Computed values

silicon vacancy (V_Si) near the interface of SiO₂ with (001)-oriented Si₀.₇₅Ge₀.₂₅ coherently strained to silicon, depth in Si₀.₇₅Ge₀.₂₅ = 0.9 Å, relative to interface 1; HISS (remark: one site in one model; shallow levels aren't counted; the defect moves or rebonds away from this site; includes a wider rearrangement of the stack); stable charge state q at EF = EV (Si₀.₇₅Ge₀.₂₅): 0.00 e; stable defect charge state at EF = EC of Si₀.₇₅Ge₀.₂₅: -1 e